Calculated properties

We ran HSE on monoclinic K12Ga5Ge7H41 (Pm) and found that its calculated band gap is 3.97 eV. When tetragonal CoGaAl (P4mm) is calculated with r²SCAN, the calculated band gap is 0.00 eV.